Compound  System  Theory  Result
the second intermediate in the aqueous cleavage of the Si-Ge bond of SiH(GeH3)(OH)-GeH3 (a cluster model of SiGe) by HF2⁻ with NH4⁺  3 further explicit waters, etchant at 1 mol/L, its parts already together, associative path; at this point: with the bond broken and a new group on the center  B3LYP-D4/C-PCM  interatomic distance r(Si-Ge) for the bond to the departing group 4.295 Å; Si-F bond length (entering group) 1.634 Å; angle between the newly bound group and the leaving group at the reaction center 96 °
third intermediate (INT3) in the aqueous hydrolysis of the Si-Ge bond of Si(OH)3-Ge(GeH3)3, a cluster model of SiGe  3 further explicit waters, in pure water, associative path; at this point: with the bond broken and a new group on the center  B3LYP-D4/C-PCM  interatomic distance r(Si-Ge) for the bond to the departing group 4.192 Å